low-cristobalite SiO2(101) carrying 4.9 single (Q³) SiOH groups per 100 Å², reaction O-H* + SiH3(NEt2) → O-SiH3* + HNEt2 (first ligand exchange), cell area 1.63 nm² by transition-state theory on rev-vdW-DF2//r2SCAN+rVV10 (remark: r2SCAN+rVV10 missed its lab check on barriers) -> common logarithm of the rate coefficient in s⁻¹ for reaction from the adsorbed state at T = 100 °C 7.8, common logarithm of the rate coefficient in s⁻¹ for reaction from the adsorbed state at T = 200 °C 8.6, common logarithm of the rate coefficient in s⁻¹ for reaction from the adsorbed state at T = 300 °C 9.2, common logarithm of the rate coefficient in s⁻¹ for reaction from the adsorbed state at T = 400 °C 9.6